First-principles data

- bismuth copper tin selenide (Bi₂CuSnSe₅) (Cmc2₁): r2SCAN+rVV10 resistivity times mean free path along worst axis 60.3 ×10⁻¹⁶ Ω m²
- intermetallic MoRuRhPt (Pmmm): DFT-r2SCAN absorption of a small sphere in water (400 to 700 nm) 6.5 μm²/μm³, absorption of a small sphere in water (700 to 1350 nm) 2.4 μm²/μm³
- intermetallic RhGa₅ (I4/mcm): DFT-r2SCAN unscreened plasma energy of free electrons 4.07 eV, least unscreened plasma energy over polarisations 3.72 eV, lowest plasmon 15.03 eV, sunlight absorbed by an opaque piece 41 %, daylight through a 10 nm film 13 %, width of hyperbolic range 0.00 eV
- intermetallic ScMg₄Pd₅ (P4/mmm): DFT-r2SCAN nearest neighbours (Mg–Pd) 2.73 Å, nearest neighbours (Sc–Pd) 2.79 Å
- Ni2RhBi4 (C2/m): DFT-r2SCAN unscreened plasma energy of free electrons 4.49 eV, least unscreened plasma energy over polarisations 3.36 eV, lowest plasmon 16.03 eV, plasmonic quality −ε1/ε2 at 633 nm 0.27, sunlight absorbed by an opaque piece 36 %, daylight through a 10 nm film 23 %
- lithium silver indium fluoride (LiAgInF₆) (P4₂nm): DFT-r2SCAN formation energy -2.36 eV/atom
- La3Ni2Si3 (Cmcm): DFT-r2SCAN plasma frequency 1.99 eV, rms Fermi velocity 2.56 ×10⁵ m/s, resistivity times mean free path 33.4 ×10⁻¹⁶ Ω m², lowest plasma frequency 1.56 eV, highest plasma frequency 2.55 eV, resistivity times mean free path along best axis 21.9 ×10⁻¹⁶ Ω m²
- barium chromium oxide (BaCr₁₀O₁₅) (Cmce): r2SCAN+U shifted to the HSE06 gap calculated onset above band gap 0.07 eV, onset of direct absorption at 10 per μm 1.10 eV, direct absorption at 589 nm 7.2 per μm, efficiency of an ideal solar cell 0.5 μm thick by direct absorption 27.2 %
- intermetallic Ca₇Ag₂Au₂ (Imm2): DFT-r2SCAN states at Fermi level with spin-orbit coupling 0.67 per eV per atom
- FeTi₅(PO₄)₆ (P1): r2SCAN+U largest spin moment within a sphere 3.45 μB
- NiPt2Zn (P4/mmm): DFT-r2SCAN elastic constant (C11) 294 GPa, elastic constant (C12) 175 GPa, elastic constant (C13) 184 GPa, elastic constant (C33) 252 GPa, elastic constant (C44) 103 GPa, elastic constant (C66) 120 GPa
- yttrium uranium arsenide (Y₄UAs₅) (I4/m): DFT-r2SCAN electrons per atom (filled shells, Y 4d) 1.9, electrons per atom (filled shells, U 6d) 2.5, electrons per atom (filled shells, U 5f) 2.9, band centre from the Fermi level (filled shells, U 5f) -0.73 eV, electrons per atom (filled shells, As 4s) 1.5, band centre from the Fermi level (filled shells, As 4s) -10.73 eV
- NbRuPd (Cmcm): DFT-r2SCAN reflectance (450 nm) 62 %, reflectance (550 nm) 62 %, reflectance (633 nm) 60 %, reflectance (650 nm) 60 %
- Ag₅SbSe₄ (Cmc2₁): DFT-r2SCAN formation energy -0.18 eV/atom
- rubidium cadmium ruthenium bromide (RbCdRuBr₆) (C2): r2SCAN+rVV10 effective density of valence states at 300 K 3.6e+20 per cm³, distance to the next valence band of its spin 0.01 eV, distance to the valence top of the other spin 0.33 eV
- LiHgSCl (R3m): r2SCAN+SOC r2SCAN gap with the coupling 0.80 eV